Computed values

compound & system & functional & remark & result \\
\hline
isolated slab with 6 metal-atom layers built from bulk ferroelectric Pca21 Hf0.5Zr0.5O2 in the (001) orientation & polar axis c, Hf and Zr in alternate planes, with 2 H2O taken up on each face and 1 × (H⁺ taken off on the positive face and H⁺ added on the negative face) per 26 Å² cell & PBEsol on r²SCAN+rVV10 geometries & not checked against measurements & γ_surf (mean of both faces, relative to the crystal and free H2O at 0 K) -0.3 J/m2; energy measured from the monoclinic (P21/c) bulk and a reservoir of free H2O at 0 K -25.0 meV per cation; E_rel of the parent crystal (reference: bulk monoclinic P21/c) 55.8 meV per cation \\
isolated slab with 8 metal-atom layers built from bulk ferroelectric Pca21 HfO2 in the (110) orientation & polar axis c, with 2 × (O replaced by 2 F) on each face per 36 Å² cell & r²SCAN on r²SCAN+rVV10 geometries & not checked against measurements & γ_surf (mean of both faces, relative to the crystal and free HF and H2O at 0 K) -0.5 J/m2; energy measured from bulk monoclinic (P21/c) and reservoirs of free HF and H2O at 0 K -85.9 meV per cation; E_rel of the parent crystal (reference: bulk monoclinic P21/c) 61.7 meV per cation; E(products) − E(reactants) per O replaced by 2 F when the clean slab reacts with HF and liberates H2O -2.666 eV; size of the vacuum-level shift from one face to the other 0.01 eV \\
isolated slab with 12 metal-atom layers built from bulk ferroelectric Pca21 ZrO2 in the (011) orientation & polar axis c, with 1 × (F⁻ added on the positive face and O replaced by F on the negative face) per 38 Å² cell & LDA on r²SCAN+rVV10 geometries & not checked against measurements & γ_surf (mean of both faces, relative to the crystal and free HF and H2O at 0 K) 1.0 J/m2; energy measured from bulk monoclinic (P21/c) and reservoirs of free HF and H2O at 0 K 243.4 meV per cation; E_rel of the parent crystal (reference: bulk monoclinic P21/c) 40.1 meV per cation; ΔE_vac (P+ surface minus P− surface) 1.91 eV \\